[DFT-r2SCAN] monoclinic La₄N₂O₃ (C2/m): me* = 1.02 m_0
[DFT-PBEsol] rhombohedral NaTlI₂ (R3m): calculated electronic band gap = 2.35 eV